Compound & Symmetry & System & Theory & Remark & Substitution energy [eV] \\
\hline
Pb5Sn2Se7 & P-1 & Bi substituting for Sn, 1 in 4 & HSE06 & doubtful: it includes the strain energy of another functional's geometry & 0.52 \\
MgTl2SnTe4 & I-42m & Ga substituting for Sn, 1 in 4 & HSE06 & - & 0.33 \\